DFT results

## substitutional Ti at the Σ5(310)[001] symmetric tilt grain boundary in fcc Cu, one Ti atom per 0.20 nm² of boundary, pulled along its normal at 0 K with the lateral lattice held, 40-site bicrystal 3.6 Å across at its narrowest with boundaries 12 Å apart
DFT (r2SCAN) results
average of the two in-plane normal stresses at the normal-stress maximum, tension positive: 13.2 GPa
boundary-plane shear stress at maximum normal stress: 0.0 GPa